Calculated properties

At the rev-vdW-DF2 level, a supported Nb_3 cluster on a graphene sheet (lowest-energy structure found, unreacted with the surface) (remark: the same calculation in r2SCAN+rVV10 missed its lab check) shows an energy per atom to break the cluster up completely into isolated adatoms on the surface of 2.54 eV, a ΔE for detaching one adatom to infinite separation on the surface of 4.44 eV and an energy per atom relative to the bulk metal of 3.13 eV. According to r²SCAN+rVV10, the band of the bend of OH bonded to Ga and Hf (the lower in wavenumber of 2 such; one mode per cell) at the reacting site after the step O-H* + GaEt3 → O-GaEt2* + C2H6 on hydroxyl-terminated monoclinic HfO₂(1̄11) with 2.3 terminal and 2.3 bridged OH per nm² (1.3 nm² per periodic cell) (remark: such values missed their lab check in r2SCAN+rVV10; the product may have lower forms) has an ω_harm of 595 1/cm and a ν̃_harm with H replaced by ²H of 438 1/cm. According to RPBE//rev-vdW-DF2, decomposition of adsorbed CHCHCHCC to adsorbed C₂H₂ and adsorbed CHCC on Hf/N-terminated HfN(100) has a barrier height from the adsorbed reactant to the transition state of 1.33 eV. According to PBEsol (partly with r²SCAN force constants) + T-matrix and Boltzmann transport, Ru on Si's site in 4H-SiC (P63mc) (4H polytype, hexagonal (h) Si site, charge +1, 1 unpaired electron, no free-carrier scattering, 1e20 defects/cm³, averaged over directions) (remark: the same calculation in r2SCAN missed its lab check on dopants that give free carriers; the defect's scattering is probably a little low; leaves out scattering by the defect's spin or reorientation; rough, as its electronic state depends on the k-points; the force constants are rough; sensitive to a small gap between the defect's levels) has a lattice thermal conductivity (LTC) at T = 200 K of 240 W/m·K, a lattice thermal conductivity (LTC) at T = 400 K of 116 W/m·K and a lattice thermal conductivity (LTC) at T = 600 K of 81.0 W/m·K. At the HSE06 level, Cl on O's site next to F on O's site in α-Al2O3 (R-3c) (charge +1, spin 1/2, about C1 symmetry, nucleus: O with 4 Al at 1.77 to 2.20 Å, 2.2 Å from the atom with the most spin) (remark: this charge is never the stable one) shows a spin-up minus spin-down p occupation in the atom's PAW sphere of 0.060 electrons. At the LDA level, the antipolar Pbca polymorph of ZrO₂ co-substituted with lanthanum (3.12% of metal sites) and scandium (3.12% of metal sites) and compensated by oxygen vacancies (1.56% of oxygen sites) (zero external stress, random alloy modelled by one Zr₃₀LaScO₆₃ SQS) (remark: not checked against measurements) shows a theoretical energy gap (counting any defect levels) of 3.49 eV. According to r2SCAN, an O atom (bonded to 3 Ga at 1.84 to 1.90 Å) (the higher in coupling of 2 such) in Ga₂O₃ in the amorphous state (no defects, quench #6) (remark: such values missed their lab check; a learned potential made the glass) has a ¹⁷O quadrupolar coupling constant C_Q of 5.22 MHz and an asymmetry parameter η of the electric field gradient tensor of 0.70. According to r²SCAN+rVV10, the ligand transfer F* + SiCl(CH3)3 → Cl* + SiF(CH3)3, which hands Cl to a top Al atom (originally bonded to 6 F) on α-AlF₃(011̄2), six-coordinated site (1.92 nm² slab cell) has a Bader charge on the reacting Al atom in the transition state of 2.63 e, a Bader charge on the reacting F atom in the transition state of -0.89 e, a Bader charge on the reacting Si atom in the transition state of 2.88 e and a Bader charge on the reacting Cl atom in the transition state of -0.75 e. According to optB88-vdW on rev-vdW-DF2 geometries, an ordered monolayer of the alcohol C4H10O (R-OH → RO* + H*, R = butyl, H* on a surface anion) on rutile TiO₂, clean (110) surface (areal density 5.23 nm⁻², 2-molecule supercell) (remark: not checked against measurements; sensitive to the slab's thickness; not every molecule is bonded to the surface; protons moved, so the layer isn't quite the equation's product) has an energy of reaction per attached molecule starting from the unfunctionalised substrate and the gas (negative if downhill) of -1.36 eV. At the harmonic transition-state theory on RPBE//rev-vdW-DF2 level, the reaction TiCpCl3* + SiCl3* → TiCpCl2* + SiCl4* on Si-terminated C49-TiSi2(021) (axes a < c < b) (remark: an adsorbed state has a lower form, perhaps behind a barrier; a lower path, on which other bonds change too, may exist) shows a log10 of the forward rate constant in site⁻¹ s⁻¹ at 200 °C and unit coverages of -6.2, a log10 of the forward rate constant in site⁻¹ s⁻¹ at 300 °C and unit coverages of -3.0 and a log10 of the forward rate constant in site⁻¹ s⁻¹ at 400 °C and unit coverages of -0.8. At the RPBE//r²SCAN+rVV10 level, the reaction NMe2* → MeN=CH2* + H* (ligand's decomposition on a metal; following HNMe2 → NMe2* + H) on bare W(110) surface (in-plane supercell area 1.13 nm²) shows an E_act of 0.55 eV and a barrier for the reverse reaction of 1.27 eV. At the HSE06 level, La on Zr's site next to Y on Zr's site in ZrSiO4 (I41/amd) (charge 0, spin 1, about C1 symmetry, nucleus: O with 1 Si at 1.62 Å, 1 Zr at 2.17 Å and 1 Y at 2.62 Å, 6.99 Å from the atom with the most spin) (remark: the defect's images may have set the spin's place) shows a spin-up minus spin-down p occupation in the atom's PAW sphere of 0.415 electrons.